Al$_{4}$Ag$_{2}$NiRh (Imm2, orthorhombic) was studied in DFT (PBEsol), where its mean density of states in a window of roughly ±0.4 eV centred on E$_{F}$ equals 0.314 states/eV per atom.

Within SOGGA, Te (C2/c, monoclinic) is found to have a mean density of states in a window of roughly ±0.4 eV centred on E$_{F}$ of 0.288 states/eV per atom.

Sn$_{3}$Ge$_{7}$C$_{6}$ (R3m, rhombohedral) was studied in DFT (PBEsol), where its mean density of states in a window of roughly ±0.4 eV centred on E$_{F}$ equals 0.153 states/eV per atom.

Ti$_{2}$ScB$_{6}$ (P6/mmm, hexagonal) (in the ScV$_{2}$B$_{6}$ lattice) was studied in r2SCAN+rVV10, where its mean density of states in a window of roughly ±0.4 eV centred on E$_{F}$ equals 0.176 states/eV per atom.

Within HSE12, Ga$_{5}$NiCoLa (C2/c, monoclinic) is found to have a mean density of states in a window of roughly ±0.4 eV centred on E$_{F}$ of 0.270 states/eV per atom.

Al$_{5}$Cu$_{6}$Ta (Cmmm, orthorhombic) (+2.4% biaxial strain in (001), no Poisson relaxation) was studied in HSE06 hybrid DFT, where its mean density of states in a window of roughly ±0.4 eV centred on E$_{F}$ equals 0.318 states/eV per atom, its strain energy E$_{s}$ equals 12.12 meV/atom and its average of the two in-plane principal stresses (tension taken as positive) equals 5.494 GPa.

InPd4BiSb2 (Cm) (Imm2 order) was studied in DFT (PBEsol), where its mean density of states in a window of roughly ±0.4 eV centred on E$_{F}$ equals 0.474 states/eV per atom.

Nb$_{3}$TiSi$_{2}$Sn$_{2}$ (P-3m1, trigonal) (P-3m1 configuration, 20% heteroatomic pairs) was studied in r2SCAN meta-GGA, where its mean density of states in a window of roughly ±0.4 eV centred on E$_{F}$ equals 0.508 states/eV per atom and its ΔE relative to the P3m1 configuration equals 1.117 meV/atom.

Co$_{2}$Ru$_{2}$MoNb (Cm, monoclinic) (-0.5% equibiaxial strain in (001)) was studied in r2SCAN meta-GGA, where its mean density of states in a window of roughly ±0.4 eV centred on E$_{F}$ equals 1.007 states/eV per atom.

Within OFR2, Ti$_{3}$Zr$_{2}$Ge$_{4}$ (P2$_{1}$/c, monoclinic) (+2.4% equibiaxial strain in (001)) is found to have a mean density of states in a window of roughly ±0.4 eV centred on E$_{F}$ of 0.627 states/eV per atom.

HfSc$_{2}$Ba$_{3}$O$_{9}$ (P-3m1, trigonal) (-0.5% equibiaxial strain in (0001)) was studied in MVS, where its mean density of states in a window of roughly ±0.4 eV centred on E$_{F}$ equals 0.792 states/eV per atom.

Al$_{4}$In$_{2}$N$_{3}$Sb$_{3}$ (Cm, monoclinic) was studied in DFT-LDA (remark: doubtful), where its mean density of states in a window of roughly ±0.4 eV centred on E$_{F}$ equals 0.144 states/eV per atom.

MnCo3Ga2 (P-3m1) (+1.2% uniaxial strain along [1-100]) was studied in r2SCAN meta-GGA, where its mean density of states in a window of roughly ±0.4 eV centred on E$_{F}$ equals 0.613 states/eV per atom, its maximum local spin moment equals 3.270 μB, its strain energy E$_{s}$ equals 1.085 meV/atom and its uniaxial stress (+ tensile, − compressive) equals 2.623 GPa.

Within SCAN+rVV10, In$_{2}$Pt (I4/mcm, tetragonal) is found to have a mean density of states in a window of roughly ±0.4 eV centred on E$_{F}$ of 0.368 states/eV per atom.

Within r2SCAN-L, NbZrC (P-3m1, trigonal) (at p = 5 GPa) is found to have a mean density of states in a window of roughly ±0.4 eV centred on E$_{F}$ of 0.697 states/eV per atom.

Within r2SCAN meta-GGA, W$_{2}$Ca$_{3}$N$_{6}$ (I4/mmm, tetragonal) is found to have a mean density of states in a window of roughly ±0.4 eV centred on E$_{F}$ of 0.080 states/eV per atom.